crystal  space group  case  method  remark  result
α-cristobalite SiO2(101) with 4.9 Q³ silanols/nm²  -  surface O atom (bonded to H and Si, and to Y of the adsorbate; 0.1 Å above the adsorbate-free surface's top heavy atom) beside intact adsorbed YCp3, adsorbed at an areal density of 0.61/nm²  r2SCAN on r2SCAN+rVV10 geometries  -  Bader charge of O (ground state) -1.50 e; Bader charge of O (with the core hole, counting its charge) -1.07 e
monoclinic HfO2  P21/c  As on Hf's site, charge -1  DFT-r2SCAN  -  Bader charge of O (mean over 2 atoms 3.5 Å from the defect's centre) -1.33 e; Bader charge of Hf (mean over 2 atoms 3.6 Å from the defect's centre) 2.65 e; Bader charge of Hf (one atom 3.7 Å from the defect's centre) 2.64 e; Bader charge of O (one atom 4.6 Å from the defect's centre) -1.29 e
amorphous Al2O3 bearing 7.2 OH groups per square nanometer  -  surface O atom (bonded to 3 Al; accepting an H bond from O; 2.9 Å below the adsorbate-free surface's top heavy atom) beside intact adsorbed Al(NMe2)3, adsorbed at an areal density of 0.90/nm²  r2SCAN on r2SCAN+rVV10 geometries  one small patch, and a learned potential made the glass; the surface is metastable, as it has a lower form; at best metastable, as a reacted form is lower; a bond of the surface opens  Bader charge of O (ground state) -1.63 e; Bader charge of O (with the core hole, counting its charge) -0.94 e
IGZO  P2/m  Ga(i), Ga and Zn ordered in rows, charge +1, on the In site with 6 O at 2.15 to 2.21 Å, atom: O with 2 Ga at 2.01 Å, 1 In at 2.10 Å and 2 Zn at 2.20 to 2.45 Å, 2.1 Å from the defect  DFT-r2SCAN  metastable, as the same atoms form a lower defect  Bader charge of O (ground state) -1.32 e; change in the Bader charge of O (from the perfect crystal) -0.02 e
monoclinic ZrO2  P21/c  Cl on O's site, charge +1, on the O site with 3 Zr at 2.05 to 2.16 Å  DFT-r2SCAN  -  Bader charge of O (mean over 3 atoms 3.0 Å from the defect's centre, the lower in value of 2 sorts there) -1.35 e; Bader charge of O (one atom 3.0 Å from the defect's centre, the higher in value of 2 sorts there) -1.30 e; Bader charge of Zr (one atom 3.1 Å from the defect's centre) 2.66 e; Bader charge of Zr (one atom 3.3 Å from the defect's centre) 2.67 e; Bader charge of O (one atom 3.3 Å from the defect's centre) -1.30 e; Bader charge of Zr (one atom 3.5 Å from the defect's centre) 2.66 e